Simulation summary

Compound	Space group	Case	Functional	Remark	Result	experiment
InGaO3	P63/mmc	-	HSE06@PBE	-	computed band gap 2.83 eV	InGaO3 (β-Ga2O3 type, C2/m): band gap = 3.3 eV (approximate)
alpha-tungsten diphosphide	-	(100) surface, 14.8 Å thin film	GGA-PBE	doubtful: it includes the strain energy of another functional's geometry	surface energy 1.52 J/m²	-
Ta3Ge4Si2	C222	(001) surface, 20.0 Å film	GGA-PBEsol	-	work function 4.41 eV	-
CsRbI2	R-3m	(11-20) surface, 13.5 Å thin film	PBE+D4	doubtful: it includes the strain energy of another functional's geometry	surface energy 0.18 J/m²	-